| Compound | Space group | Method | Result |
|---|---|---|---|
| VCo4Ga3 | I4/mmm | PBEsol | density 8.965 g/cm³; mean distance to the nearest neighbour 2.451 Å; lattice constant a 4.018 Å; lattice constant c 11.38 Å; mean distance from the V site to its 8 nearest neighbours 2.448 Å |
| PNi2GaO6 | R3 | r2SCAN | density 5.827 g/cm³; mean distance to the nearest neighbour 1.804 Å; lattice constant a 4.896 Å; lattice constant c 12.93 Å; mean distance from the P site to its 6 nearest neighbours 1.739 Å |